ordered GaP₀.₂₅As₀.₅Sb₀.₂₅ (Amm2) | PET-OMAD-S (machine-learned potential) | bulk modulus: 61 GPa
TaCsF₃ (Pm-3m) | r2SCAN+D3(BJ) | atomic volume: 16.3 Å³/atom
TiHf₂S₆ (P-3m1), +2% biaxial strain parallel to (0001) | r2SCAN+D3(BJ) | atomic volume: 22.0 Å³/atom
Mg2Cd3ZnO6 (C2) | DFT-HSE06 | formation energy per atom: -1.60 eV/atom
ordered Mg₀.₅Hg₀.₅S (Pmc2₁) | PET-OMat-S+D3(BJ) (machine-learned potential) | atomic volume: 24.0 Å³/atom
SnZn₂O₄ (I-42d) | DFT-HSE06 | mass per unit volume: 5.592 g/cm³ | nearest-neighbor distance averaged over all atoms: 1.958 Å | lattice parameter along the a axis: 7.329 Å | lattice constant c: 6.932 Å | average bond length from Sn to its 4 closest atoms: 1.954 Å; vs experiment: SnZn2O4 (spinel, Fd-3m): density = 6.393 g/cm³ (X-ray density)
ordered Mg₀.₅Hg₀.₅Te (I-42d), at 2 gigapascals | DD-RSH-CAM | calculated lowest direct bandgap: 1.936 eV
Mg5SeTe4 (I-4m2), -2% biaxial strain in the (001) plane | DFT-PBEsol | softest optical mode frequency at q = 0 (negative if unstable): 35.28 cm⁻¹ | mean clamped-ion dielectric constant: 5.502 | directionally averaged long-wavelength refractive index: 2.346 | birefringence n∥ − n⊥ relative to the optic axis: 0.011
ordered Ba₀.₇₅Sr₀.₂₅C₂ (C2), shear strain of +5.4% between the [100] and [010] directions | DFT-HSE06 (remark: without LO-TO splitting) | ω_max(Γ): 1945 cm⁻¹
PNSe (P3₂) | r2SCAN+D4 | atomic volume: 18.3 Å³/atom
ordered Cs₀.₇₅Rb₀.₂₅AsH (P1), at 3 gigapascals | DD-RSH-CAM+SOC | calculated band gap Eg: 1.59 eV
CuAgF₆ (R-3), +2.4% biaxial strain in (11-20), no Poisson relaxation | HISS | magnetization M: 0.00 μB/atom
Au₂HPS₄ (P1) | r2SCAN+D3(BJ) | calculated lowest direct bandgap: 2.200 eV
Ge₃Pb₁₁ (R3m) | MACE-MPA-0 (machine-learned potential) (remark: without LO-TO splitting) | ω_max(Γ): 158 cm⁻¹
Pd₆InCd₂MgSi₂ (R3m) | DFT-HSE06 | electronic density of states near the Fermi level (within about 0.4 eV): 0.290 states/eV per atom | Γ-point frequency of the computational cell's topmost phonon branch: 414.9 cm⁻¹
quaternary Heusler SnNiCoMn (F-43m), -0.5% biaxial strain parallel to (001) | DFT-HSE06 | electronic density of states near the Fermi level (within about 0.2 eV): 0.162 states/eV per atom | electron spin polarization in an energy window around EF: 51.67 % | largest single-site spin moment (m_max): 4.117 μB | elastic strain energy: 0.258 meV per atom | average of the two in-plane principal stresses (tension taken as positive): -0.752 GPa
2H-SiC, shear strain of +2.4% between the [11-20] and [1-100] directions | GFN1-xTB (tight binding) | softest optical mode frequency at q = 0 (negative if unstable): 232.4 cm⁻¹
CuNi₂PdSc₄ (R-3m), shear strain of +4.5% between the [0001] and [1-100] directions | HSE12s | electronic density of states near the Fermi level (within about 0.2 eV): 0.510 states/eV per atom | elastic strain energy: 4.867 meV per atom | τ: 2.150 GPa
ZnCu₄Hf (F-43m) | DFT-r2SCAN | electronic density of states near the Fermi level (within about 0.2 eV): 0.172 states/eV per atom | polarization-averaged intraband plasma energy: 2.103 eV | directionally averaged resistivity–mean free path product: 48.90 10⁻¹⁶ Ω m²
Sc₂S₃ (Fddd) | DD-r2SCANH | calculated lowest direct bandgap: 2.269 eV; vs experiment: band gap = 2.8 eV
SrSe₃ (P-42₁m) | GW (G₀W₀@HSE06) | calculated band gap Eg: 2.52 eV
AgCdBaGe₂ (I-4m2) | r2SCAN+D3(BJ) | atomic volume: 23.4 Å³/atom
RuN2 (Pnnm), +1.5% uniaxial strain along [001] | HSE12s | calculated band gap Eg: 0.00 eV
Mn₃Ir₃CrV (P-6m2), uniaxial strain ε = +2% along [11-20] | DFT-HSE06 (remark: doubtful: the cells may differ in a second way, such as a distortion that only some of them made, so their differences needn't come from the stated change) | atomic volume: 12.3 Å³/atom
Mg2SeTe (R-3m), -0.5% uniaxial strain along [1-100] | DFT-r2SCAN | lattice parameter along the a axis: 4.023 Å | lattice constant c: 19.82 Å | mass per unit volume: 4.564 g/cm³ | nearest-neighbor distance averaged over all atoms: 2.815 Å | d_min(Se–first shell): 2.782 Å | longest center-to-vertex distance in the Se coordination polyhedron: 2.795 Å
RuPtAgAl (F-43m) | SCAN (remark: doubtful: it includes the strain energy of another functional's geometry) | formation energy per atom: -0.23 eV/atom
Ag2TlGaSSe3 (P1) | PET-OMAD-S (machine-learned potential) | softest optical mode frequency at q = 0 (negative if unstable): 29.09 cm⁻¹
ZrAu5P (P4/mmm) | DFT-HSE06 | bulk modulus: 122 GPa
ordered GaP₀.₅As₀.₅ (P3m1), shear strain of +3.38% between the [11-20] and [1-100] directions | DFT-HSE06 (remark: without LO-TO splitting) | ω_max(Γ): 384 cm⁻¹
HfNbB₂ (Amm2), constrained to the NbWB₂ lattice | DFT (LDA) | electronic density of states near the Fermi level (within about 0.2 eV): 0.384 states/eV per atom | mean Fermi speed: 4.836 10⁵ m/s
ordered Zn₀.₅Hg₀.₅S₀.₅Se₀.₅ (Cc) | DFT-HSE06 | CBM effective mass: 0.10 m_e
ordered In₀.₂₅Al₀.₇₅As (P-43m), uniaxial strain ε = -1.6% along [001] | DFT-r2SCAN (remark: without LO-TO splitting) | ω_max(Γ): 372 cm⁻¹